GGA-PBE run on Ga4N2PAs (space group P3m1) finished: DOS within ~0.2 eV of E_F = 0.075 states/eV per atom
r²SCAN run on LiV3O2F6 (space group P21/c) finished: magnetic moment = 0.50 μ_B/atom